DFT results

Pb2TcO4 (space group I4/mmm) by OFR2 -> reflectance at 589 nm 27.43 %, refractive index at 589 nm 2.792, extinction coefficient at 589 nm 1.005, refractive index at 193 nm 1.878, extinction coefficient at 193 nm 1.850
VPtS3Se (space group Pm), on the lattice of SnPtS3Se by r²SCAN+rVV10 (remark: doubtful: the cells may differ in a second way, such as a distortion that only some of them made, so their differences needn't come from the stated change) -> reflectance at 589 nm 34.53 %, refractive index at 589 nm 3.266, extinction coefficient at 589 nm 1.325
ZnGeP2 (space group Pmn21) by AM05 -> reflectance at 589 nm 42.08 %, refractive index at 589 nm 4.366, extinction coefficient at 589 nm 1.165, refractive index at 193 nm 1.395, extinction coefficient at 193 nm 2.643 [measured: ZnGeP2 (chalcopyrite, I-42d): refractive index 3.09]
WRuCu (space group I4mm) by LDA -> reflectance at 589 nm 54.38 %, refractive index at 589 nm 4.346, extinction coefficient at 589 nm 3.086, refractive index at 193 nm 1.258, extinction coefficient at 193 nm 2.807
Lu2Pt3Pd3 (space group Pmmm) by PBEsol -> reflectance at 589 nm 51.65 %, refractive index at 589 nm 5.052, extinction coefficient at 589 nm 2.274, extinction coefficient at 193 nm 2.005
CaHgGe (space group P63/mmc) by r2SCAN -> reflectance at 589 nm 57.04 %, refractive index at 589 nm 4.227, extinction coefficient at 589 nm 3.469, refractive index at 193 nm 1.113, extinction coefficient at 193 nm 1.914
ScPt2Hg (space group P4/mmm) by PBEsol -> reflectance at 589 nm 52.46 %, refractive index at 589 nm 3.859, extinction coefficient at 589 nm 2.977, extinction coefficient at 193 nm 1.831
ordered Sn0.5Ge0.5P (space group I-42d) by PBEsol -> reflectance at 589 nm 53.74 %, refractive index at 589 nm 3.558, extinction coefficient at 589 nm 3.161, refractive index at 193 nm 0.973, extinction coefficient at 193 nm 2.410
Cu4FeAl5 (space group P4/mmm) by r2SCAN -> reflectance at 589 nm 68.43 %, refractive index at 589 nm 3.060, extinction coefficient at 589 nm 4.721, refractive index at 193 nm 1.233, extinction coefficient at 193 nm 2.237
Al2GaP2As (space group I4mm) by rMS-RPBEl -> reflectance at 589 nm 43.54 %, refractive index at 589 nm 4.358, extinction coefficient at 589 nm 1.472, refractive index at 193 nm 1.111, extinction coefficient at 193 nm 2.818
Sn6S2PoTe3 (space group C2/m) by SCAN -> reflectance at 589 nm 69.18 %, refractive index at 589 nm 3.817, extinction coefficient at 589 nm 5.132, refractive index at 193 nm 1.244, extinction coefficient at 193 nm 1.413
NbCo3Si2 (space group P4/mmm) by PBEsol -> reflectance at 589 nm 53.16 %, refractive index at 589 nm 3.492, extinction coefficient at 589 nm 3.105, refractive index at 193 nm 2.229, extinction coefficient at 193 nm 2.285
AgCuS2 (space group P21/c) by PBEsol -> reflectance at 589 nm 51.16 %, refractive index at 589 nm 2.055, extinction coefficient at 589 nm 2.738, refractive index at 193 nm 1.747, extinction coefficient at 193 nm 1.857
Au2Cu (space group Cmcm) by r2SCAN -> reflectance at 589 nm 70.06 %, refractive index at 589 nm 1.168, extinction coefficient at 589 nm 3.303, refractive index at 193 nm 1.442, extinction coefficient at 193 nm 1.478
Cu2SiSe3 (space group Cm), Cm order with 50% unlike pairs by r2SCAN -> reflectance at 589 nm 30.45 %, refractive index at 589 nm 3.184, extinction coefficient at 589 nm 0.898, refractive index at 193 nm 2.189, extinction coefficient at 193 nm 1.993
Zr2MnNi2 (space group Immm) by r2SCAN -> reflectance at 589 nm 57.41 %, refractive index at 589 nm 3.234, extinction coefficient at 589 nm 3.528, refractive index at 193 nm 1.155, extinction coefficient at 193 nm 2.067
tungsten dioxide (WO2) (space group Pbcn), on the lattice of SnO2 by PBEsol -> reflectance at 589 nm 47.17 %, refractive index at 589 nm 2.655, extinction coefficient at 589 nm 2.596, refractive index at 193 nm 2.010, extinction coefficient at 193 nm 1.093
Zr2TiSe3Te3 (space group P3m1) by r²SCAN+rVV10 -> reflectance at 589 nm 35.16 %, refractive index at 589 nm 3.114, extinction coefficient at 589 nm 1.512, refractive index at 193 nm 1.623, extinction coefficient at 193 nm 1.586
CaYSe2 (space group R-3m), +4.5% biaxial strain in the (0001) plane, other dimensions held by PBEsol -> reflectance at 589 nm 9.619 %, refractive index at 589 nm 1.710, extinction coefficient at 589 nm 0.473, refractive index at 193 nm 1.857, extinction coefficient at 193 nm 2.056
Sc2C (space group P-3m1) by AM05 -> reflectance at 589 nm 38.40 %, refractive index at 589 nm 2.563, extinction coefficient at 589 nm 1.987, refractive index at 193 nm 1.341, extinction coefficient at 193 nm 2.054
tungsten ditelluride (WTe2) (space group Cmce), on the lattice of MnTe2 by r²SCAN+rVV10 -> reflectance at 589 nm 32.14 %, refractive index at 589 nm 2.252, extinction coefficient at 589 nm 1.643, refractive index at 193 nm 1.797, extinction coefficient at 193 nm 2.016
TiCo2CuAlGa (space group Amm2) by r2SCAN -> reflectance at 589 nm 49.76 %, refractive index at 589 nm 4.028, extinction coefficient at 589 nm 2.606, refractive index at 193 nm 1.564, extinction coefficient at 193 nm 2.375
AgAuSn (space group F-43m) by PBEsol -> reflectance at 589 nm 72.00 %, refractive index at 589 nm 1.063, extinction coefficient at 589 nm 3.306, extinction coefficient at 193 nm 1.658
SbNiF6 (space group R-3), at 3 GPa by r2SCAN -> reflectance at 589 nm 21.34 %, refractive index at 589 nm 2.085, extinction coefficient at 589 nm 1.042, refractive index at 193 nm 1.620, extinction coefficient at 193 nm 0.537
Au (space group Fm-3m), -1.5% biaxial strain in the (111) plane by PBEsol (remark: doubtful: two programs disagree under PBEsol) -> reflectance at 589 nm 66.40 %, refractive index at 589 nm 1.024, extinction coefficient at 589 nm 2.845, refractive index at 193 nm 1.544 [measured: unstrained Au (Fm-3m): refractive index 0.19 (at 950 nm, 298 K)]
Ba4WSnO8 (space group P4/mmm) by PBEsol -> reflectance at 589 nm 8.603 %, refractive index at 589 nm 1.818, extinction coefficient at 589 nm 0.123, refractive index at 193 nm 2.314, extinction coefficient at 193 nm 0.833
CuAu-type NbIr by PBEsol -> reflectance at 589 nm 55.63 %, extinction coefficient at 589 nm 3.271, refractive index at 193 nm 1.175, extinction coefficient at 193 nm 2.608
CsAgF4 (space group P4/mmm), on the lattice of CsCuF4 by r2SCAN -> reflectance at 589 nm 42.31 %, refractive index at 589 nm 0.565, extinction coefficient at 589 nm 1.212, refractive index at 193 nm 1.321, extinction coefficient at 193 nm 0.049
SbTeSe3 (space group P21/m), at 4.5 GPa by r2SCAN -> reflectance at 589 nm 53.47 %, refractive index at 589 nm 4.546, extinction coefficient at 589 nm 2.885, refractive index at 193 nm 0.963, extinction coefficient at 193 nm 1.765
KRuBi2O6 (space group R3), -3.6% biaxial strain in the (0001) plane by GAM (remark: doubtful) -> reflectance at 589 nm 23.72 %, refractive index at 589 nm 2.453, extinction coefficient at 589 nm 0.970, refractive index at 193 nm 1.379, extinction coefficient at 193 nm 1.591
HgO (space group F-43m) by LDA -> reflectance at 589 nm 24.31 %, refractive index at 589 nm 2.534, extinction coefficient at 589 nm 0.950, refractive index at 193 nm 2.091, extinction coefficient at 193 nm 0.419 [measured: HgO (phase not stated): refractive index 2.37 (at 589 nm, lower of two listed values)]
Sr2LuInTe4 (space group P2/m), at 3 GPa by r2SCAN -> reflectance at 589 nm 31.09 %, refractive index at 589 nm 3.361, extinction coefficient at 589 nm 0.700, refractive index at 193 nm 1.275, extinction coefficient at 193 nm 2.213